Simulation summary

PBEsol on HSE06 geometries gives lithium replacing gallium neighboring a lithium interstitial in beta-Ga2O3 [C2/m] (charge 0, spin 1/2, on the Ga site with 4 O at a mean 1.84 Å, about C1 symmetry, nucleus: Li with 3 O at 1.79 to 1.95 Å, 1 Li at 2.24 Å and 1 Ga at 2.49 Å, part of the defect, 3.14 Å from the atom with the most spin) (remark: a lower, rearranged state exists; the sign means little, as η is near 1) a quadrupole coupling eQVzz/h of ⁷Li of 0.32 MHz.